r²SCAN + SOC predicts that MnAuTe4 (space group C2/m) has a μ_orb of Mn (spins ∥ [1 0 −0.19]) of 0.059 μB.
r²SCAN + SOC predicts that Al₂CuIr₂CoZr₂ (space group P-4m2, #115) has a μ_orb of Co (spins ∥ c) of 0.037 μB and an orbital magnetic moment of cobalt with spins along [110] of 0.038 μB.
r²SCAN + SOC gives sodium chromium tin selenide (NaCrSnSe₄) (space group Pm, #6) a μ_orb of Cr (spins ∥ [1 0 0.04]) of -0.002 μB and a Cr orbital moment for magnetization along the b axis of -0.005 μB.
r²SCAN + SOC predicts that EuCaH₂Br₂ (space group P4mm, #99) has a μ_orb of Eu (spins ∥ c) of -0.035 μB and a μ_orb of Eu (spins ∥ a) of -0.022 μB.
r²SCAN + SOC predicts that intermetallic HfZrMnRu (space group P4mm, #99) has a μ_orb of Mn (spins ∥ a) of -0.011 μB and a μ_orb of Ru (spins ∥ a) of 0.014 μB.
r²SCAN + SOC predicts that intermetallic NbMnNiIr (space group Pmmm, #47) has a μ_orb of Ni (spins ∥ c) of -0.004 μB.
r²SCAN + SOC gives BaMnCO₃F₂ (space group P6₃/m, #176) a μ_orb of Mn (spins ∥ [−0.18 −0.36 1]) of 0.001 μB and a μ_orb of Mn (spins ∥ a) of 0.002 μB.
r²SCAN + SOC gives manganese indium bromide (MnInBr₃) (space group Pnma, #62) a Mn orbital moment for magnetization along the b axis of 0.013 μB and a μ_orb of Mn (spins ∥ a) of 0.014 μB.
r²SCAN + SOC predicts that MoMnGe (space group I4/mmm) has a μ_orb of Mn (spins ∥ c) of 0.018 μB and a μ_orb of Mn (spins ∥ a) of 0.032 μB.
r²SCAN + SOC predicts that intermetallic V₃Fe (space group P4/mmm, #123) has a μ_orb of Fe (spins ∥ c) of 0.036 μB and a μ_orb of Fe (spins ∥ a) of 0.035 μB.
r²SCAN + SOC gives intermetallic CoRhPd (space group I4mm, #107) a μ_orb of Rh (spins ∥ c) of 0.063 μB, a μ_orb of Pd (spins ∥ c) of 0.037 μB, a μ_orb of Rh (spins ∥ a) of 0.076 μB and a μ_orb of Pd (spins ∥ a) of 0.037 μB.
r²SCAN + SOC gives intermetallic CaRh₂Cu₄ (space group I4/mmm, #139) a μ_orb of Rh (spins ∥ c) of 0.035 μB and a μ_orb of Rh (spins ∥ a) of 0.065 μB.
r²SCAN + SOC predicts that intermetallic HfVSn₄ (space group I4/mcm, #140) has a μ_orb of Hf (spins ∥ c) of -0.039 μB, a μ_orb of Sn (spins ∥ c) of -0.005 μB and a μ_orb of Hf (spins ∥ a) of -0.038 μB.
r²SCAN + SOC gives manganese iron indium carbide (MnFe₂InC) (space group C2/m, #12) an orbital magnetic moment of manganese with spins along [401] of 0.013 μB, an orbital magnetic moment of iron with spins along [401] of 0.058 μB, an orbital magnetic moment of indium with spins along [401] of -0.003 μB, a Mn orbital moment for magnetization along the b axis of 0.012 μB and an In orbital moment for magnetization along the b axis of 0.003 μB.
r²SCAN + SOC predicts that Hf2CrNi9 (space group P4/mmm) has a μ_orb of Cr (spins ∥ c) of 0.010 μB and a μ_orb of Cr (spins ∥ a) of 0.024 μB.
r²SCAN + SOC predicts that intermetallic Ti₄MnFe₃ (space group P4/mmm, #123) has a μ_orb of Mn (spins ∥ c) of 0.014 μB and a μ_orb of Mn (spins ∥ a) of 0.015 μB.